rhombohedral Ti3MnCo4 (R-3m, No. 166)
functional: r2SCAN
magnetic moment: 0.9 μ_B/atom

orthorhombic Na2SiS3 (Cmc21, No. 36)
functional: AMSET without the carriers' screening of phonons (r²SCAN's bands fitted to HSE06's, with spin-orbit coupling)
POP share of the total electron scattering rate at 600 K (pure crystal): 96 %
n-type power factor anisotropy at 600 K (AMSET, best-axis peak over worst-axis value at the same doping): 3.8
maximum n-type power factor along the best axis at 600 K (AMSET): 7.4 μW/(cm K²)
electron conductivity σn at 600 K (10¹⁹ electrons/cm³, AMSET): 4 S/cm
AMSET-calculated mobility at 600 K for an electron concentration of 10¹⁹ cm⁻³: 3 cm2/V·s

orthorhombic K2Li2Te5 (Cmcm, No. 63), gap: own, wavelength: 248, period: 100, width: 30, height: 150
functional: r²SCAN+rVV10, with independent particles
real part of the film's complex refractive index at 248 nm: 2.69
film k at 248 nm: 1.27

(10-11)-oriented rhombohedral CoGa4 surface (R-3m, No. 166), no spin
functional: r2SCAN
work function Φ: 4.4 eV